1. K$_3$Tl$_3$PbO$_8$ [R-3m]: r2SCAN meta-GGA electron effective mass in the ab plane 0.32 m_0, electron m* (∥ c) 0.50 m_0
2. CdFe$_2$I$_8$ [C2/m]: r2SCAN+U+rVV10 effective mass of electrons along the crystallographic b axis 2.1 m_0, effective mass m$_n$* for electrons 24° away from [10−1] 9.6 m_0, effective mass m$_n$* for electrons 16° away from [101] 10 m_0
3. C7H12Li2O11S [P-1]: r2SCAN+rVV10 effective mass m$_n$* for electrons 6° away from [110] 6.4 m_0
4. monoclinic Al2Cl6OSn [P2_1/c]: r2SCAN+rVV10 effective mass of electrons along the crystallographic b axis 3.4 m_0, conduction-band effective mass at 5° from the a axis 3.5 m_0, effective mass of electrons at an angle of 5° to the normal of the ab plane 7.7 m_0
5. RaAg$_2$O$_4$ [I4$_1$/a]: r2SCAN meta-GGA electron effective mass in the ab plane 30 m_0, electron m* (∥ c) 7.6 m_0
6. Ba$_3$Zr$_2$MoO$_9$ [C2/m]: r2SCAN+U effective mass of electrons along the crystallographic b axis 0.48 m_0, effective mass of electrons at an angle of 35° to the normal of the ab plane 0.58 m_0
7. BaLaCrO$_4$ [I4mm]: r2SCAN+U electron effective mass in the ab plane 0.59 m_0, electron m* (∥ c) 0.98 m_0
8. CsCdUBr$_6$ [P312]: r2SCAN+U electron effective mass in the ab plane 0.71 m_0, electron m* (∥ c) 1.1 m_0
9. LiCo(PO$_4$)F [P-1]: r2SCAN+U effective electron mass m*$_e$ (∥ [1−1−1]) 2.1 m_0
10. Ca2MnTa2O8 [C2/c]: r2SCAN+U electron effective mass along a direction 15° from [001] 2.7 m_0, m$_e$* (15° from a*) 7.8 m_0, effective mass of electrons along the crystallographic b axis 45 m_0
11. LaCuSe2 [P21/c]: r2SCAN meta-GGA effective mass of electrons at an angle of 26° to the normal of the ab plane 0.35 m_0, effective mass of electrons along the crystallographic b axis 0.40 m_0, conduction-band effective mass at 26° from the a axis 1.5 m_0
12. Co$_2$P$_2$O$_7$·2H$_2$O [P2$_1$/c]: r2SCAN+U m$_e$* (9° from a*) 44 m_0
13. Rb$_5$Se$_3$ [I4/m]: r2SCAN+rVV10 electron m* (∥ c) 0.19 m_0
14. C16H19ClFN [P-1]: r2SCAN+rVV10 effective mass m$_n$* for electrons 13° away from [111] 2.7 m_0, effective mass m$_n$* for electrons 26° away from [11−1] 6.6 m_0, effective mass m$_n$* for electrons 8° away from [1−10] 17 m_0
15. C8H5N5 [P-1]: r2SCAN+rVV10 effective mass m$_n$* for electrons 18° away from [1−10] 3.9 m_0, effective mass m$_n$* for electrons 16° away from [11−1] 5.3 m_0, effective mass m$_n$* for electrons 5° away from [111] 41 m_0
16. SrLaGa$_3$O$_7$ [Cmm2]: r2SCAN meta-GGA effective mass of electrons along the crystallographic b axis 0.40 m_0, m$_e$* along a 0.41 m_0, electron m* (∥ c) 0.43 m_0